compound	space group	system	functional	volume [A^3/atom]
orthorhombic ordered Hf1.5Zr0.5P2O	Amm2, #38	-	MACE-MPA-0 (machine-learned potential)	26.4
hexagonal TaWMo2Se8	P-6m2, #187	+1.5% (0001) biaxial strain	rev-vdW-DF2	21.4
trigonal Hf2ZrS4Se2	P-3m1, #164	-	r2SCAN+D3(BJ)	23.3
Y2AsTe	R-3m	-	HSE06	26.7
tetragonal Pd8Ge	I4/mmm, #139	-	HSE06	14.8
monoclinic Sr2CdO2I2	C2/m, #12	-	vdW-DF3-opt2	25.4
orthorhombic WNiCu	Cmmm, #65	-	SG4	12.5
monoclinic ordered Mg0.6Zn0.3Hg0.1S0.2Te0.8	Cm, #8	-	r2SCAN	30.2
CsTlRuCl6	F-43m	-	r2SCAN	27.9
Zr3S3Se2Te	P3m1	-	rev-vdW-DF2	24.4
CoNi5	P-62m	-	MEAM (force field)	11.0
MnFeGe	Pmmn	at 4 GPa	MACE-MPA-0 (machine-learned potential)	13.0